{"compound": "2-atom Rh cluster on β-Si3N4(10-10) with 4.5 NH2 and 4.5 NH per nm²", "system": "unreacted with the surface", "method": "HSE06+D3(BJ)//r2SCAN+rVV10", "remark": "the same calculation in r2SCAN+rVV10 missed its lab check; may include a change of the surface itself; an atom lies within the surface", "heaped or upright minus flat-lying energy difference [eV]": 0.12}
{"compound": "6-atom Co nanocluster on the (101) face of α-cristobalite SiO2 carrying 2.4 Me3SiO groups/nm² and 2.4 OH groups/nm²", "system": "unreacted with the surface", "method": "r2SCAN+rVV10", "remark": "this method missed its lab check; may include a change of the surface itself; an atom lies within the surface; a lower flat form between the capping groups may have been missed; rests on an intact structure that is metastable against reacting with the surface; the flat form may be barely stable, or a saddle; the flat form isn't level", "heaped or upright minus flat-lying energy difference [eV]": -3.06}